Calculated properties

compound & symmetry & method & average distance from the Ge site to its 6 nearest neighbors [angstrom] \\
\hline
GeSn2Se6 & C2/m & r2SCAN+D3(BJ) & 2.592 \\
Ge3SSe2 & C2/c & PBEsol & 2.745 \\
monoclinic Ge$_2$TeSe$_4$S$_2$ & C2 & r2SCAN+rVV10 & 2.526 \\
monoclinic Ge$_6$S$_5$Se & C2/m & r2SCAN & 2.726 \\
monoclinic GeSeS & P2/m & r2SCAN+D3(BJ) & 2.478 \\
monoclinic BaGeAs$_2$O$_8$ & C2/m & HSE06 & 1.879 \\
monoclinic Rb$_2$GeCl$_2$Br$_4$ & C2/m & r2SCAN & 2.436 \\
In3Ge2Bi2 & C2/m & PBEsol & 2.817 \\
ordered GeS0.5Se0.5Te & Pm, monoclinic & r2SCAN+rVV10 & 2.906 \\
monoclinic Ge$_4$Te$_4$SSe$_3$ & Cm & rVV10 & 2.951 \\
monoclinic ordered GeS$_{1.25}$Se$_{0.75}$ & Pm & r2SCAN+D3(BJ) & 2.459 \\
monoclinic K$_2$GeBr$_4$ & C2/m & HSE06 & 2.838 \\